First-principles data

- freestanding (101̄0)-oriented film of wurtzite ZnO (P63mc, 6 cation layers thick), 2×1 supercell, 2 HF adsorbed on each surface per 34 Å² cell: r2SCAN on r2SCAN+rVV10 geometries (remark: not checked against measurements) surface energy (mean of both faces, relative to the crystal and free HF at 0 K) -0.33 J/m^2, E_rel (refs. bulk P63mc WZ and free HF, 0 K) -56.9 meV per cation, average adsorption energy E_ads per HF molecule, referenced to the clean slab (negative if favourable) -1.513 eV
- alpha-GeTe (space group R3m, #160), Pb on the Ge site (Pb_Ge), optimal growth conditions for doping, Pb at -0.89 eV and Ge at 0 eV on a chemical-potential scale where the pure elements are 0: r2SCAN+rVV10 with HSE06 band edges (remark: not checked against measurements) E_form at the VBM (q = 0) 0.34 eV, formation energy (E_F = E_g/2) 0.34 eV
- perovskite-structured PbTiO₃, (001) film at 0% biaxial strain, space group Amm2: PBEsol (remark: not checked against measurements) calculated bandgap 1.91 eV
- cubic Al (space group Fm3̄m, #225), H interstitial at the (111) intrinsic stacking fault, relative to the most stable bulk site: RPBE on rescaled r2SCAN geometries (VASP) (remark: not checked against measurements) E_seg (1.9 Å from the fault midplane, coordinated by 3 Al) -0.030 eV, E_seg (4.1 Å from the fault midplane, coordinated by 4 Al) -0.030 eV
- gas-phase reaction WO2(NMe2)2 → WO2(NMe2) + NMe2: ωB97M(2)//PBE0-D3(BJ) (remark: not checked against measurements) ΔH_diss(298 K) of the bond 375.6 kJ/mol
- amorphous SiO₂ surface bearing 4.1 OH groups per nm², reaction [C6H4N3]* + Ru(EtCp)2 → EtCp* + [C6H4N3]Ru(EtCp) (Ru(EtCp)2 = bis(ethylcyclopentadienyl)ruthenium) at a full inhibitor layer of benzotriazole (bound by benzotriazole + OH* → C6H4N3* + H2O; 2.1 per nm²), in-plane cell area 1.45 nm²: optB88-vdW//r2SCAN+rVV10 (remark: not checked against measurements; one patch of a glass that a learned potential made; the slab has a lower form) reaction energy to the fully separated products, referenced to the separated reactants 2.65 eV
- CF₃⁻ formation from gaseous In(CF₃)₃ by electron-induced ion-pair dissociation, leaving In(CF₃)₂⁺: PBE0-D3(BJ)//ωB97X-D3(BJ) (remark: not checked against measurements) thermochemical onset at 0 K 8.31 eV
- Sr/Zr co-substituted wurtzite AlN with cation-site fractions of 25% Sr and 25% Zr, stress-free, Al₂₄Sr₁₂Zr₁₂N₄₈ SQS supercell, one configuration: r2SCAN+rVV10 mean Z*_⊥(Al), perpendicular to c 2.69 e, mean BEC of Al along c 2.81 e, mean Z*_⊥(Sr), perpendicular to c 2.33 e, mean BEC of Sr along c 2.38 e, mean Z*_⊥(Zr), perpendicular to c 3.83 e, mean BEC of Zr along c 3.87 e
- bare TiN(100), reaction SiMe3(NMe2) → SiMe3* + NMe2* (SiMe3(NMe2) = (dimethylamino)trimethylsilane), 1.16 nm² cell: optB88-vdW//r2SCAN+rVV10 (remark: r2SCAN+rVV10 missed its lab check on barriers) activation energy from the adsorbed state 1.29 eV, transition-state energy relative to the separated reactants 0.13 eV
- transition state 2 of the Si(OH)₃-NHSi(CH₃)₃ + OH⁻ reaction in aqueous solution (Si–N scission, cluster model of SiCN), 3 further explicit waters, etchant at 1 mol/L, associative path; at this point: H transfer: B3LYP-D4/C-PCM Si(central)–N(leaving) bond length 1.894 angstrom, unsigned wavenumber of the imaginary mode 1053 cm^-1
- methylated silica glass (SiCOH) with three Si atoms per methyl group (simulation cell Si₃₀C₁₀O₅₅H₃₀), reaction Si-O + H2O → Si-OH + H-O of one molecule with one Si-O bond, single site chosen for a low-energy transition state: bond length 1.64 Å, Si under attack with 3 O and 1 C neighbors, departing O with 2 Si neighbors and a bond angle of 124°: r2SCAN+rVV10 (remark: not checked against measurements; the glass is a bond-switching model) ΔE(free molecule + empty glass → pre-reaction complex) -0.49 eV
- the gas-phase dissociative ionization e⁻ + WF(NH2) → WF + NH2⁺ + 2 e⁻: PBE0-D3(BJ)//ωB97X-D3(BJ) (remark: not checked against measurements; a ground state's spin is unsure) thermochemical onset at 0 K 15.27 eV